Calculated properties

substitutional S on Si site 5 (6 Ti and 2 Si neighbours) in plane 1 of the a-Ti0.50Si0.50/Si contact (wide sample 8) by PET-MAD (a learned potential, unrelaxed) => ΔE_seg (bulk reference) -1.60 eV
oxygen adsorbed on a single atomic layer of copper on ruthenium (0001) subjected to -3% strain by PET-MAD (a learned potential) => adsorption energy ΔE_O at θ = 1/4 ML -2.71 eV, differential E_ad of O (θ from 1/4 to 1/2 ML) -1.63 eV, differential O adsorption energy from 1/2 to 1 ML -0.0614 eV, ν_⊥(O) at 1/4 ML 422 cm-1
Al for Si in plane 5 (site 1, with 1 Ge and 3 Si as neighbours) at a contact of amorphous Ti0.33(Si,Ge)0.67 on Si0.5Ge0.5, sample 4 by r2SCAN (our DFT code, on VASP's structure) => ΔE_seg (bulk reference) -0.222 eV, shift in the Schottky barrier for electrons 0.939 eV
substitutional In on Si site 8 of plane 4, with 4 Si nearest neighbors, in wide sample 9 of an amorphous Ti0.50Si0.50 contact to Si by a tunnelling model on HSE06 + spin-orbit coupling => log₁₀[ρ_c/(Ω cm²)] -9.08
insertion of SiF2 into the H3Ge–F bond by OrbMol (a learned potential, on PBE0 structures) => binding energy E_b of the complex 31.04 kJ mol⁻¹, barrier to insertion 12.41 kJ mol⁻¹, E(products) − E(reactants) -218.80 kJ mol⁻¹
As for Si in plane 2 (site 1, with 4 Si as neighbours) at a contact of amorphous Ni0.50Si0.50 on Si, sample 3 by r2SCAN meta-GGA => dopant-induced volume change 2.15 Å³, energy remaining after the dopant is removed 0.00084 eV, absolute value of the volume change that persists after the dopant is removed 0.14 Å³
oxygen adsorbed on a single atomic layer of rhenium on ruthenium (0001) subjected to -1% strain by PET-MAD (a learned potential) => adsorption energy ΔE_O at θ = 1/4 ML -4.09 eV, differential E_ad of O (θ from 1/4 to 1/2 ML) -4.22 eV, differential O adsorption energy from 1/2 to 1 ML -3.69 eV, ν_⊥(O) at 1/4 ML 536 cm-1
a Σ9(114) grain boundary in W with Si in hole 1 and C in hole 3 by r2SCAN (CP2K, on a learned potential's structure) => RA product 1.641 fΩ m²
Ge diffusion via the O-Zn-O path around site 8 in SiO2/Si(110) interface model D (Zn on a Si⁴⁺ site, Si-O-Si bond angles of 127° and 136°) by PET-MAD (a learned potential) => E_f (relative to the atom in c-Si) -1.77 eV, migration barrier height ΔE_m 1.67 eV
O–Si⁴⁺–O hop of Na in a-SiO2 (model D, site 18, θ(Si–O–Si) = 116°, 148°) by r2SCAN (VASP, on a learned potential's structure) => E_f (relative to the atom in c-Si) -1.49 eV, migration barrier height ΔE_m 3.74 eV
O_ads on Co(0001) (O2 dose 3 L, dosing temperature 350 K) by kinetic Monte Carlo on PET-MAD (a learned potential) => oxygen coverage 0.47 ML
C hopping along O-Si⁴⁺-O at a Si(001)/SiO2 interface, model A (around 31: Si-O-Si 161° and 148°) at +2.0% strain by PET-MAD (a learned potential) => net energy change on hopping -0.608 eV, migration barrier height ΔE_m 1.70 eV
oxygen on Pd(111) at -0.5% strain by PET-MAD (a learned potential) => adsorption energy ΔE_O at θ = 1/4 ML -2.22 eV, differential E_ad of O (θ from 1/4 to 1/2 ML) -1.53 eV, differential O adsorption energy from 1/2 to 1 ML -0.102 eV, ν_⊥(O) at 1/4 ML 471 cm-1
Σ7(123) grain boundary in Ir with substitutional Cl at the tight site by PET-MAD (a learned potential) => average segregation energy per defect -1.51 eV, grain-boundary energy γ_GB 0.552 J/m^2, grain boundary expansion 0.937 Å
a (10-13) grain boundary in Ru with C in hole 2 and C in hole 3 by PET-MAD (a learned potential) => average segregation energy per defect -0.0209 eV, grain-boundary energy γ_GB 0.593 J/m^2, grain boundary expansion 0.514 Å
Σ3(112) GB in pure Rh by PET-MAD (a learned potential) => grain-boundary energy γ_GB 0.853 J/m^2, grain boundary expansion 0.188 Å
Sb replacing Si at site 5, coordinated by 7 Ti and 1 Ge, in the amorphous layer of an a-Ti0.50(Si,Ge)0.50/Si0.5Ge0.5 contact (sample 21) by r2SCAN meta-GGA => dopant-induced volume change 10.3 Å³, energy remaining after the dopant is removed 0.00051 eV, absolute value of the volume change that persists after the dopant is removed 0.040 Å³
B jump along the Si3+–O–Si4+ linkage in +0.2%-strained amorphous SiO2 with a single O vacancy (across site 2, Si–O–Si bond angle of 117°) by PET-MAD (a learned potential) => net energy change on hopping 0.440 eV, migration barrier height ΔE_m 0.97 eV
Sb jump between two O neighbors of Si⁴⁺ in Si(111)/SiO2 interface model A (site 7, Si-O-Si bond angles of 131° and 127°) by r2SCAN (VASP, on a learned potential's structure) => E_f (relative to the atom in c-Si) 3.97 eV, net energy change on hopping 0.835 eV
S-segregated Σ3(112) W GB (4-fold cell, interstitial site 1) by PET-MAD (a learned potential) => average segregation energy per defect 0.434 eV, grain boundary expansion 0.301 Å
oxygen adlayer formed by 1000 langmuirs of O2 at 250 K on Pt(111) strained by +2% by kinetic Monte Carlo on BEEF-vdW (Quantum ESPRESSO) => oxygen coverage 0.25 ML
C hopping along Ge(for Si⁴⁺)-O-Si⁴⁺ in amorphous SiO2, model A (across 31: Si-O-Si 142°) by HSE06 hybrid DFT => E_f (relative to the atom in c-Si) 3.76 eV, net energy change on hopping 0.704 eV
Ge hopping along Si¹⁺-O-Si³⁺ at a Si(111)/SiO2 interface, model A (across 4: Si-O-Si 124°) at -5.0% strain by PET-MAD (a learned potential) => E_f (relative to the atom in c-Si) 1.64 eV, net energy change on hopping 0.708 eV
a Σ7(123) grain boundary in Cu with its roomy atom taken out, in a 2-fold cell by PET-MAD (a learned potential) => average segregation energy per defect -0.919 eV, grain-boundary energy γ_GB 1.02 J/m^2, grain boundary expansion 0.297 Å